{"compound": "single germanium vacancy near the boundary between SiO2 and (110) Si0.75Ge0.25 pseudomorphically strained to silicon", "system": "4.8 Å into the Si0.75Ge0.25 from interface 1, at a site bonded to 1 Ge + 3 Si, Fermi level at the VBM of Si0.75Ge0.25, against Ge", "method": "r2SCAN", "remark": "one site in one model; the defect moves or rebonds away from this site; its rebonding leaves an atom further out short of a bond; not converged with the cell's size; not checked against measurements", "formation energy (charge -3) [eV]": 4.82, "formation energy (charge -4) [eV]": 5.77}
{"compound": "MgZnO2, Pmc2₁ phase, with 6.25% of Zn replaced by Hf (1.3 × 10^21 cm^-3)", "system": "ordered alloy, periodic array of neutral dopants, at the undoped r2SCAN lattice, no spin-orbit coupling", "method": "r2SCAN", "remark": "not checked against measurements", "calculated mean energy of the impurity band in the gap (above the valence band edge) [eV]": 2.80, "calculated bottom of the impurity band in the gap (above the valence band edge) [eV]": 2.32, "calculated top of the impurity band in the gap (above the valence band edge) [eV]": 2.91, "filling of the impurity band in the gap [%]": 100, "share on Hf of the impurity band in the gap [%]": 3, "share on Hf's neighbors of the impurity band in the gap [%]": 2}